First-principles data

indium gallium oxide (amorphous, 1 In per 5 Ga), Ga atom (bonded to 5 O at 1.83 to 2.17 Å), melt-quench model no. 7, without defects / LAK on r2SCAN geometries (remark: such values missed their lab check; a learned potential made the glass) / ⁷¹Ga QCC (C_Q) 20.0 MHz
indium gallium oxide (amorphous, 1 In per 2 Ga), Ga atom (bonded to 4 O; to 5 O without the defect; 2.35 Å from the defect) at interstitial H (charge -1; as a hydroxyl; nearest metals Ga at 2.4 Å, Ga at 2.4 Å, Ga at 2.5 Å, Ga at 2.7 Å and In at 2.9 Å) / HSE06 on r2SCAN geometries (remark: such values missed their lab check; a learned potential made the glass; metals trap two of the electrons, and in HSE06 such forms are almost never as stable as charge +1; includes a lasting rearrangement of the glass) / ⁷¹Ga QCC (C_Q) -23.6 MHz
amorphous oxide with a metal composition of In:Ga:Zn = 1:4:1, Ga atom (bonded to 4 O at 1.84 to 1.88 Å), melt-quench model no. 6, without defects / LAK on r2SCAN geometries (remark: such values missed their lab check; a learned potential made the glass) / ⁷¹Ga QCC (C_Q) -8.9 MHz
amorphous oxide with a metal composition of In:Ga:Zn = 3:2:1, Ga atom (bonded to 5 O at 1.85 to 2.07 Å), melt-quench model no. 5, without defects / r2SCAN with semicore states (remark: such values missed their lab check; a learned potential made the glass) / ⁷¹Ga QCC (C_Q) 21.5 MHz